| compound | space group | case | method | remark | specific surface energy [J/m2] |
|---|---|---|---|---|---|
| Hf8Si | I4/mmm, tetragonal | (1 0 0) surface, 18.6 Å film | r2SCAN+SOC | doubtful: it includes the strain energy of another functional's geometry | 2.06 |
| Ti2Pt3 | Cmcm, orthorhombic | (0 1 0) surface, 7.1 Å film | rev-vdW-DF2 | doubtful: it includes the strain energy of another functional's geometry | 1.86 |
| RhNbO4 | P2/c, monoclinic | (0 0 1) surface, 5.1 Å film | r2SCAN+D3(BJ) | - | 1.65 |
| Ta3WMo2 | P4/mmm | (110) surface, 6.8 Å film | GAM | doubtful: it includes the strain energy of another functional's geometry | 3.46 |
| gadolinium nickelate | Pnma, orthorhombic | (1 0 0) surface, 5.5 Å film | PBEsol | - | 1.25 |
| Zr2RhNi6 | C2/m, monoclinic | (0 0 1) surface, 18.0 Å film | LDA | doubtful: it includes the strain energy of another functional's geometry | 2.77 |
| EuCrO3 | Pnma, orthorhombic | (1 0 0) surface, 8.1 Å film | PBEsol | not the ground state | 1.28 |
| Heusler ScPd2In | Fm-3m, cubic | (1 1 0) surface, 6.9 Å film | r2SCAN+SOC | doubtful: it includes the strain energy of another functional's geometry | 1.26 |
| Co8Pt3 | C2/m, monoclinic | (1 0 0) surface, 3.9 Å film | r²SCAN | - | 2.35 |
| MgTi2Nb | P4/mmm | (110) surface, 4.7 Å film | HSE06 | doubtful: it includes the strain energy of another functional's geometry | 1.62 |
| ZrAu2Ga | Fm-3m | (110) surface, 11.6 Å film | SevenNet-0 (machine-learned potential) | - | 0.77 |
| NaAg2Cl3 | I4/mmm, tetragonal | (0 0 1) surface, 16.4 Å film | r2SCAN-L | doubtful: it includes the strain energy of another functional's geometry | 0.23 |
| Cu8Se | I4/mmm, tetragonal | (1 0 0) surface, 11.7 Å film | PBEsol | - | 1.30 |
| TiMo2 | P-3m1, trigonal | (0001) surface, 8.3 Å film | r²SCAN | - | 3.45 |
| Au3InSbBi | P2_1/m, monoclinic | (0 1 0) surface, 8.2 Å film | r²SCAN | doubtful: it includes the strain energy of another functional's geometry | 0.37 |
| Rb2CaCl2I2 | I4/mmm | (100) surface, 5.3 Å film | optB88-vdW | doubtful: it includes the strain energy of another functional's geometry | 0.29 |
| LiTlHgTe2 | C2/m | (001) surface, 9.1 Å film | r2SCAN+SOC | doubtful: it includes the strain energy of another functional's geometry | 0.13 |
| Co3Cu | R-3m, rhombohedral | (11-20) surface, 4.9 Å film | AM05 | doubtful: it includes the strain energy of another functional's geometry | 2.90 |
| In5P4As | R-3m | (11-20) surface, 5.8 Å film | PET-MAD-S 1.6 (machine-learned potential) | - | 0.78 |
| KAuO2 | Cmcm | (100) surface, 8.7 Å film | r²SCAN | - | 0.23 |
| Ga4BP4Sb | R3m, rhombohedral | (11-20) surface, 7.6 Å film | r2SCAN+D4 | - | 0.63 |
| TiIrGe | P-6m2 | (11-20) surface, 6.4 Å film | HSEsol | doubtful: it includes the strain energy of another functional's geometry | 2.29 |
| calcium ruthenium trioxide | Pnma, orthorhombic | (0 0 1) surface, 5.3 Å film | PBEsol | - | 1.32 |
| Au8In2Ge | Immm, orthorhombic | (0 0 1) surface, 5.9 Å film | PBEsol | - | 0.97 |
| HgZn2Se3 | Cc, monoclinic | (0 1 0) surface, 6.2 Å film | LDA | doubtful: it includes the strain energy of another functional's geometry | 0.52 |
| MgCoO3 | R-3, rhombohedral | (0001) surface, 18.0 Å film | r2SCAN+rVV10 | doubtful: it includes the strain energy of another functional's geometry | 1.26 |
| copper germanide | I4/mmm, tetragonal | (1 0 0) surface, 3.7 Å film | PBEsol | - | 1.40 |
| Co3Pd | P6_3/mmc, hexagonal | (10-10) surface, 8.9 Å film | r²SCAN | - | 1.92 |
| InAlAsSb | Pmn21 | (100) surface, 15.1 Å film | LDA | doubtful: it includes the strain energy of another functional's geometry | 0.60 |
| Pd6SiSb2 | P-62m, hexagonal | (10-10) surface, 6.0 Å film | HSE06 | doubtful: it includes the strain energy of another functional's geometry | 0.92 |
| ordered Mg0.5Zn0.5Se | Pna2_1, orthorhombic | (1 1 0) surface, 10.7 Å film | GAM | doubtful: it includes the strain energy of another functional's geometry | 0.53 |
| LaSeO3F | P2_1/m, monoclinic | (0 1 0) surface, 7.4 Å film | SevenNet-0 (machine-learned potential) | doubtful: the cells may differ in a second way, such as a distortion that only some of them made, so their differences needn't come from the stated change | 0.31 |